First-principles data

## Ag5Pd5Sn2 (Pmma, orthorhombic), m/n superlattice, m = 2, n = 2
r2SCAN results
average distance from Ag to its 12 nearest neighbors: 2.911 angstrom

## Ni4CuAgPb2 (Pmm2, orthorhombic), m/n superlattice, m = 1, n = 1
r2SCAN results
average distance from Ag to its 12 nearest neighbors: 2.813 angstrom